First-principles data

Calculations on the 24 Zn atoms in amorphous form of InGaZnO₄ (undefected host, quenched structure no. 1) with r²SCAN with semicore states (remark: such values missed their lab check; a learned potential made the glass) yield a mean absolute ⁶⁷Zn NQCC (C_Q) over all Zn nuclei of 23.1 MHz, a mean zinc-67 quadrupolar coupling magnitude C_Q for the 17 atoms with 4 oxygen nearest neighbours of 22.6 MHz and a mean zinc-67 quadrupolar coupling magnitude C_Q for the 6 atoms with 5 oxygen nearest neighbours of 19.3 MHz.
Calculations on an ordered monolayer of the phosphonic acid C4H11O3P (R-PO(OH)2 → RPO3H* + ½ H2, R = butyl) on Co(0001) (clean surface) (surface density 3.17 molecules per nm², 1 in each cell) with rev-vdW-DF2 (remark: this kind of calculation missed its lab check; such tilts were far too large) yield a cant angle of the chains from the surface normal of 79 deg.